Computed values

an O vacancy with added 2 H near the interface of amorphous HfO2 on amorphous SiO2, 5.5 Å into the amorphous HfO2 from interface 1 by HSE06 hybrid DFT (remark: one site in one model; the passivant doesn't stay bonded at the defect; this method missed its lab check) → E$_t$ − E$_v$ (+4/+2), a-HfO$_2$ 2.93 eV
amorphous In-Ga-Zn-O (In:Ga:Zn = 3:2:1), O atom (bonded to 2 In and 1 Ga; 3.30 Å from the defect) at an O vacancy (charge 0; the missing O was bonded to 2 In and 1 Ga; nearest metals In at 1.7 Å, In at 1.9 Å, Ga at 2.6 Å, Ga at 3.1 Å and Ga at 3.4 Å) by r2SCAN meta-GGA (remark: not checked against measurements; a learned potential made the glass; with the core hole its sign may differ) → initial-state ΔBE(O 1s) vs. the O mean in the defect-free film -0.39 eV, O 1s binding energy shift without final-state effects, relative to the same atom in the absence of the defect -0.24 eV
single Pt adatom at a close-packed step on vicinal Au(100) by transition-state theory on PBEsol with r2SCAN+rVV10's prefactor (remark: the same calculation in r2SCAN+rVV10 missed its lab check on barriers; the adatom is metastable, as it's lower once it enters or rearranges the surface; the prefactor is assumed, and may be tenfold off) → exchange rate per path for step descent at 25 °C 1e+06 s⁻¹, exchange rate per path for step descent at 100 °C 2e+07 s⁻¹, exchange rate per path for step descent at 250 °C 5.6e+08 s⁻¹, exchange rate per path for step descent at 400 °C 3.6e+09 s⁻¹
monoclinic ZrO2 in P21/c, C on O's site next to Cl on O's site, charge -2, spin 1/2, on the O site with 4 Zr at a mean 2.21 Å and the O site with 3 Zr at a mean 2.09 Å, about C1 symmetry, nucleus: Zr with 7 O at 2.02 to 2.31 Å, 3.27 Å from the atom with the most spin by PBEsol on HSE06 geometries (remark: hardly checked against measurements for such a metal; the orbital term is left out, and may be large; the isotropic part lacks core polarization) → ⁹¹Zr anisotropic hyperfine coupling constant b (A∥ = a + 2b) -0.84 MHz
zinc-blende SiGe, Si-site Se, an ordered alloy, charge +1, spin 1/2, about Td symmetry, nucleus: Ge with 4 Si at 2.40 Å, 3.93 Å from the atom with the most spin, mean of 12 alike by PBEsol on HSE06 geometries → Voronoi spin population of the atom 0.003 electrons
amorphous indium zinc oxide with an atomic In:Zn ratio of 1:2, O atom (bonded to 2 In and 1 Zn at 1.97 to 2.12 Å), undefected host, quenched structure no. 7 by LAK on r2SCAN geometries (remark: such values missed their lab check; a learned potential made the glass) → ¹⁷O QCC (C_Q) 4.28 MHz
Sn(CH$_3$)(OH)$_2$-OSn(OH)$_2$CH$_3$ cluster (model of a Sn-oxo resist) undergoing Sn-O bond cleavage by H$_2$PO$_4$⁻ in aqueous solution, 3 extra explicit H2O, [etchant] = 1 M, incoming ligand coordinates to the metal first by B3LYP-D4/C-PCM (remark: this method missed its lab check; rough, as its top isn't a saddle; the metal has fewer neighbors than in many solids, so may react far more easily than its film; the metal may hold too few waters; ωB97M-V's barriers on metals are below measured ones; forms with a further bridge, which can be much lower, were left out) → Gibbs free energy rise ΔG (25 °C, between the two barrier-defining points of ωB97M-V) 34.9 kJ mol⁻¹
near-interface V_Al, Si$_3$N$_4$ on the polar faces of Al$_{0.25}$Ga$_{0.75}$N, 1.4 Å into the Al0.25Ga0.75N from interface 2, the N face, (000-1), of Al0.25Ga0.75N against Si3N4, at a site bonded to 4 N, Fermi level at the VBM of Al0.25Ga0.75N, against fcc Al by r2SCAN meta-GGA (remark: one site in one model; includes a wider rearrangement of the stack; not checked against measurements) → defect formation energy in charge state +3 5.82 eV, defect formation energy in charge state +2 6.61 eV, defect formation energy in charge state +1 7.19 eV, defect formation energy in charge state -1 9.82 eV
reaction Ru(Me-amd)2(CO)2* → Ru(Me-amd)2(CO)* + CO* on Ru(0001) precovered with 23.9 B per nm², 1.59 nm² cell, Me-amd: N,N'-dimethylacetamidinate by harmonic transition-state theory on r2SCAN+rVV10//rev-vdW-DF2 (remark: the same calculation in rev-vdW-DF2 missed its lab check on clean surfaces' barriers; the barrier may be too high, as the path starts above the reactants' lowest state; the surface itself rearranges; the search may have missed a lower arrangement of the layer; may be too fast, as any rise to the separated fragments isn't counted) → log10 of the reactive sticking coefficient at 300 °C -11.3
hydrogen-free silicon oxycarbide glass with 9 atomic percent carbon (simulated as Si$_{42}$C$_{10}$O$_{64}$), reaction Si-O + CH3OH → Si-OCH3 + H-O of one molecule with one Si-O bond, arithmetic mean across 3 typical bonds by rev-vdW-DF2 on r2SCAN+rVV10 geometries (remark: the same calculation in r2SCAN+rVV10 missed its lab check on reaction energies; the glass is a bond-switching model) → ΔE$_{rxn}$ (vs. free molecule + empty glass, negative = favourable) 0.86 eV
Ni(CH2CHCH2)Cp adsorbed on Ni-terminated δ-Ni2Si(100) (axes b < a < c) precovered with 2.9 N(CH3)2 per nm², lateral cell area: 1.05 nm² by rev-vdW-DF2 (remark: this method missed its lab check on clean surfaces; it binds differently on the clean surface) → E$_{ads}$ − E$_{ads}$(clean surface), positive if weaker 1.92 eV
non-crystalline In$_2$O$_3$, In atom (bonded to 6 O; 3.91 Å from the defect) at an O vacancy holding one H (charge -1; as H on metal; the missing O was bonded to 3 In; nearest metals In at 1.7 Å, In at 1.9 Å, In at 2.2 Å, In at 3.3 Å and In at 3.7 Å) by r2SCAN meta-GGA (remark: such values missed their lab check, which had only other elements; a learned potential made the glass; the structure isn't a minimum in HSE06; it may ionize in a larger cell; metals trap two of the electrons, and in HSE06 such forms are almost never as stable as charge +1) → ¹¹⁵In nuclear quadrupole coupling constant (C_Q) 262 MHz, electric-field-gradient (EFG) asymmetry η 0.45